Simulation summary

Q: What does DFT (PBEsol) give for the tetragonal (P42/nmc) phase of Hf0.5Zr0.5O2 doped with Ga on 6.25% of cation sites, with 1.56% of the O sites vacant for charge compensation (clamped to the polar phase's (001) plane at -3% biaxial strain, in its own lowest orientation, one quasi-random Hf15Zr15Ga2O63 cell) (remark: not checked against measurements)?
A: The shortest edge of the pseudocubic cell is 4.872 Å, the middle edge of the pseudocubic cell is 5.078 Å and the longest edge of the pseudocubic cell is 5.220 Å.

Q: What does scalar-relativistic r2SCAN give for the H–Na pair (neutral atoms, isolated) (lowest electronic state found, classical scattering by the repulsive part of the potential, H striking Na at rest, by laboratory energy) (remark: not checked against measurements)?
A: The nuclear stopping cross section (at 104 eV) is 3.92 eV Å², the nuclear stopping cross section (at 313 eV) is 4.64 eV Å² and the nuclear stopping cross section (at 1044 eV) is 4.41 eV Å².

Task: estimate the r2SCAN-D4/SMD//B3LYP-D4 result for the aqueous cleavage of the Si-Si bond of SiF-Si across the dimer of a nine-atom cage cut from Si(100) and capped with H (a cluster model of silicon) by F⁻ (3 further explicit waters, etchant at 1 mol/L, associative path) (remark: this method missed its lab check; in ωB97M-V/SMD it lies below a neighboring minimum, so is no barrier from that side).
Answer: Gibbs energy of the first transition state relative to the separated reactants (Si-F forms, 25 °C) 24.7 kJ/mol

Task: estimate the r2SCAN+rVV10 result for MeSO3H adsorbed on Ru(0001), with a full layer of H in fcc hollows (coverage 0.99 per nm², intact).
Answer: net Bader charge on the adsorbate -0.05 e and work function change on adsorption 0.61 eV

Task: estimate the hybrid DFT (HSE06) result for a C atom occupying an O lattice site next to an Al atom occupying a Hf lattice site in HfZrO4 (space group Pc) (an ordered alloy, in its lowest form at each charge) (remark: not checked against measurements).
Answer: lowest principal value of the elastic dipole (positive if it expands the crystal) (charge +3, Fermi level at the valence band top) 2.0 eV, middle principal value of the elastic dipole (positive if it expands the crystal) (charge +3, Fermi level at the valence band top) 6.9 eV and highest principal value of the elastic dipole (positive if it expands the crystal) (charge +3, Fermi level at the valence band top) 10.3 eV

Q: What does transition-state theory on optB88-vdW//r2SCAN+rVV10 (no better than guessing on published processes) give for the initial uptake of tricarbonyl(trimethylenemethane)ruthenium after the inhibitor butylphosphonic acid (100 Pa; a full layer wherever it stays) on bare Ru(0001) vs. hydroxylated monoclinic ZrO2(-111) (4.5 bridging OH nm⁻²) (precursor at 10 Pa) (remark: r2SCAN+rVV10 missed its lab check on sticking probabilities; first steps on ideal surfaces, not a film's selectivity; this approach missed its lab check on selectivity; uptake on Ru(0001) is rough; uptake on ZrO2 is rough)?
A: The log10 of the uptake rate on Ru(0001) over that on ZrO2 (150 °C) is -39.7 and the log10 of the uptake rate on Ru(0001) over that on ZrO2 (250 °C) is -32.5.

Q: What does HSE06 on r2SCAN geometries give for an H atom (neighbours In at 2.00 Å (which has 5 O), In at 2.13 Å (5 O), In at 2.16 Å (4 O); nearest O at 2.63 and 2.76 Å) at an O vacancy holding two H (charge 0; as two H on metals; the missing O was bonded to 4 In; nearest metals In at 2.1 Å, In at 2.2 Å, In at 2.3 Å, In at 2.3 Å and In at 3.4 Å) in amorphous In-Ga-Zn oxide (In:Ga:Zn = 10:1:1) (remark: such values missed their lab check, which had only other elements; a learned potential made the glass; the sign means little, as η is near 1)?
A: The quadrupole coupling C_Q of ²H is -0.028 MHz and the field-gradient asymmetry η is 1.

Task: estimate the harmonic transition-state theory on optB88-vdW//rev-vdW-DF2 result for the surface reaction Mo(PF3)3_ads → Mo(PF3)2_ads + PF3_ads over Mo(110) (remark: the same calculation in rev-vdW-DF2 missed its lab check on barriers; the saddle is mainly another motion than the bond's breaking).
Answer: log10 of the forward rate constant in s⁻¹ (200 °C) 9.6, log10 of the forward rate constant in s⁻¹ (300 °C) 10.2, log10 of the forward rate constant in s⁻¹ (400 °C) 10.6 and log10 of the backward rate constant in s⁻¹ (300 °C, per site at unit coverages) 2.0